r²SCAN+U run on Li₃MnAl₂NbO₇ in R3m, no. 160 finished: shear modulus of elasticity = 91 GPa, elastic modulus = 228 GPa
r2SCAN run on Nb4CrC4 in I4/m finished: shear modulus of elasticity = 148 GPa, elastic modulus = 359 GPa
r²SCAN+rVV10 run on NaSrAuHgAs2 in Pmma finished: shear modulus of elasticity = 25 GPa, elastic modulus = 64 GPa
r2SCAN run on MgTi₅Cr₆Ge₆ in Amm2, no. 38 finished: shear modulus of elasticity = 76 GPa, elastic modulus = 185 GPa
r²SCAN+rVV10 run on zinc blende CdO finished: shear modulus of elasticity = 13 GPa, elastic modulus = 38 GPa
r2SCAN run on FeBe₃ in Pm3̄m, no. 221, spin polarization neglected finished: shear modulus of elasticity = 56.8 GPa, elastic modulus = 154 GPa
r2SCAN run on LiReO₄ in P6₃mc, no. 186 finished: shear modulus of elasticity = 6 GPa, elastic modulus = 17 GPa
r2SCAN run on BiGaO₃ in R3c, no. 161 finished: shear modulus of elasticity = 39 GPa, elastic modulus = 105 GPa